DFT results

At the RPBE//rev-vdW-DF2 level, chd* → cyclo[CH2CHCHCHCHCH]* + H* on Ru(0001) with 2.0 CH2CHCHCH2 nm⁻² preadsorbed (1.02 nm² cell, chd: 1,3-cyclohexadiene) (remark: the barrier may be too high, as the path starts above the reactants' lowest state) shows an activation barrier from the adsorbed reactant of 0.39 eV and an energy of the transition state less that on the clean surface, both relative to the gas of 1.00 eV.